First-principles data

InGaZnO4 (amorphous, quench rate = 270 K/ps), O atom (bonded to 3 In and 1 Ga; 2.95 Å from the defect) at interstitial H (charge +1; as a hydroxyl; nearest metals Ga at 2.3 Å, In at 2.5 Å, Ga at 2.5 Å, Zn at 2.6 Å and Ga at 2.7 Å) by r²SCAN (remark: such values missed their lab check; a learned potential made the glass) => nuclear quadrupole coupling constant C_Q of ¹⁷O -2.40 MHz, quadrupole asymmetry parameter η 0.67